{"formula": "reaction Al(C2H5)2(acac)* → Al(C2H5)(acac)* + C2H5* on Al/Cu-terminated θ-CuAl2(101)", "case": "acac: acetylacetonate", "xc": "harmonic transition-state theory on r2SCAN+rVV10//rev-vdW-DF2", "remark": "the same calculation in rev-vdW-DF2 missed its lab check on barriers; the saddle has no imaginary mode on a rigid slab; the surface itself rearranges; the barrier may be too low, as DFT didn't follow the whole path; the barrier may be far too high, as the path may not begin at the reactant's lowest pose", "log10 of the forward rate constant in s⁻¹ (200 °C)": 1.2, "log10 of the forward rate constant in s⁻¹ (300 °C)": 3.1, "log10 of the forward rate constant in s⁻¹ (400 °C)": 4.5, "log10 of the backward rate constant in s⁻¹ (300 °C, per site at unit coverages)": -3.4, "log10 of the reaction probability per collision from the gas (300 °C)": -5.3}
{"formula": "SiH3* → SiH2* + H* on Pt(111)", "xc": "harmonic transition-state theory on r2SCAN+rVV10//rev-vdW-DF2", "remark": "the same calculation in rev-vdW-DF2 missed its lab check on barriers; the saddle is mainly another motion than the bond's breaking", "log10 of the forward rate constant in s⁻¹ (200 °C)": 12.0, "log10 of the forward rate constant in s⁻¹ (300 °C)": 12.0, "log10 of the forward rate constant in s⁻¹ (400 °C)": 12.0, "log10 of the backward rate constant in s⁻¹ (300 °C, per site at unit coverages)": 1.6}
{"formula": "the reaction NH3* → NH2* + H* on Rh(100)", "xc": "harmonic transition-state theory on rev-vdW-DF2", "remark": "this method missed its lab check on barriers", "log10 of the forward rate constant in s⁻¹ (200 °C)": 3.0, "log10 of the forward rate constant in s⁻¹ (300 °C)": 4.5, "log10 of the forward rate constant in s⁻¹ (400 °C)": 5.6, "log10 of the backward rate constant in s⁻¹ (300 °C, per site at unit coverages)": 3.0, "log10 of the reaction probability per collision from the gas (300 °C)": -1.0}
{"formula": "conversion of adsorbed Ru(acac)2(CO)2 into adsorbed Ru(CH3C(O)CHC(CH2)O)(acac)(CO)2 plus adsorbed H on Ru(0001) covered beforehand with 13.2 Al per nm²", "case": "1.59 nm² cell, acac: acetylacetonate", "xc": "harmonic transition-state theory on rev-vdW-DF2", "remark": "this method missed its lab check on clean surfaces' barriers; the surface itself rearranges; the search may have missed a lower arrangement of the layer; may be too fast, as any rise to the separated fragments isn't counted", "log10 of the forward rate constant in s⁻¹ (200 °C)": -0.6, "log10 of the forward rate constant in s⁻¹ (300 °C)": 1.9, "log10 of the forward rate constant in s⁻¹ (400 °C)": 3.7, "log10 of the reaction probability per collision from the gas (300 °C)": 0.0}
{"formula": "H abstraction from CH3CH2OH* forming CH3CHOH* and H* on Mo(110) functionalized with 2.3 acac per nm²", "case": "1.75 nm² cell, acac: acetylacetonate", "xc": "harmonic transition-state theory on r2SCAN+rVV10//rev-vdW-DF2", "remark": "the same calculation in rev-vdW-DF2 missed its lab check on clean surfaces' barriers; the layer has a lower arrangement that the search missed", "log10 of the forward rate constant in s⁻¹ (200 °C)": 2.7, "log10 of the forward rate constant in s⁻¹ (300 °C)": 4.4, "log10 of the forward rate constant in s⁻¹ (400 °C)": 5.6, "log10 of the backward rate constant in s⁻¹ (300 °C, per site at unit coverages)": 0.9}
{"formula": "the reaction SiH* → H* + Si* on Si/Ti-terminated Ti5Si3(0001)", "xc": "harmonic transition-state theory on RPBE//rev-vdW-DF2", "remark": "the program warned about an electronic state; the barrier may be too low, as DFT didn't follow the whole path", "log10 of the forward rate constant in s⁻¹ (200 °C)": 10.5, "log10 of the forward rate constant in s⁻¹ (300 °C)": 10.9, "log10 of the forward rate constant in s⁻¹ (400 °C)": 11.2, "log10 of the backward rate constant in s⁻¹ (300 °C, per site at unit coverages)": 3.9}
{"formula": "reaction IrCp(CO)2* → IrCp(CO)* + CO* on Ir(111) precovered with 1.2 (Cp) per nm²", "case": "periodic surface cell of 1.61 square nanometres", "xc": "harmonic transition-state theory on r2SCAN+rVV10//rev-vdW-DF2", "remark": "the same calculation in rev-vdW-DF2 missed its lab check on clean surfaces' barriers; an adsorbate's ring lies on the surface, and has nearly left its metal; may be too fast, as any rise to the separated fragments isn't counted", "log10 of the forward rate constant in s⁻¹ (200 °C)": 8.8, "log10 of the forward rate constant in s⁻¹ (300 °C)": 9.6, "log10 of the forward rate constant in s⁻¹ (400 °C)": 10.1}
{"formula": "H loss from Nb(CH3)3Cl2* to give Nb(CH2)(CH3)2Cl2* and H* on the Si-terminated (10-12) facet of NbSi2 already carrying 7.8 Cl adatoms per nm²", "case": "periodic surface cell of 1.53 square nanometres", "xc": "harmonic transition-state theory on rev-vdW-DF2", "remark": "this method missed its lab check on clean surfaces' barriers; the surface itself rearranges; an adsorbed state may be short-lived; the layer has a lower arrangement that the search missed; the layer rearranges into a higher form than its reference, and a lower one may exist; may be too fast, as any rise to the separated fragments isn't counted", "log10 of the forward rate constant in s⁻¹ (200 °C)": -9.2, "log10 of the forward rate constant in s⁻¹ (300 °C)": -6.3, "log10 of the forward rate constant in s⁻¹ (400 °C)": -4.2}